[HSEsol] SnO2 (tin dioxide), 2D sheet: ionisation energy = 9.7 eV
[PBEsol] TiVCo4Sn2 [P4/mmm], 1 + 1 superlattice (remark: doubtful): formation energy per atom = -0.3 eV atom⁻¹
[GFN1-xTB (tight binding)] In3Ga3P5As [Cm, No. 8], superlattice with 1/1 periodicity: average volume per atom = 24 A^3/atom
[PET-OMat-S (machine-learned potential)] CoNiGeSi [Pm, No. 6], superlattice with 1/1 periodicity: formation energy per atom = -0.4 eV atom⁻¹
[optB88-vdW] WS2 (tungsten disulfide), 2D sheet: EA = 4.1 eV
[PBEsol] In2Al2SbAsP2 [Pmm2, No. 25], superlattice with 2/2 periodicity: mean nearest-neighbour (NN) distance of antimony for a coordination number of 4 = 2.685 Å
[PBEsol] Na2MgGeO4 [C2/m]: CBM effective mass = 0.34 m₀
[WC] Ba2AsPBr2 [Pc, No. 7], superlattice with 2/2 periodicity (remark: doubtful: the gap is so narrow that the bands may be crossed or inverted): calculated bandgap = 0.1 eV
[HSE03] AsSbSe2Te, 2D sheet, 180°-twisted bilayer, Se-on-As stacking (remark: doubtful: the k-points may have missed a band edge, or a crossing of bands): calculated bandgap = 0.7 eV
[HSE06+D3(BJ)] SnS2 (tin disulfide), 2D sheet, parallel-stacked bilayer, S on top of Sn: EA = 5.1 eV
[PBE+D3(BJ)] Mo2S3Se [P3m1, No. 156]: calculated density = 5.694 g/cm^3, average nearest-neighbour interatomic distance = 2.421 Å, a = 3.179 Å, c-axis lattice parameter = 12.23 Å, mean nearest-neighbour (NN) distance of molybdenum for a coordination number of 6 = 2.432 Å
[LDA] NbWSSe3 [Pmm2, No. 25] (remark: doubtful: it includes the strain energy of another functional's geometry): formation energy per atom = -0.8 eV atom⁻¹